Computed values

Y₄AsTe₃ in No. 65 | r2SCAN, from the Fermi surface | mean plasma frequency 3.13 eV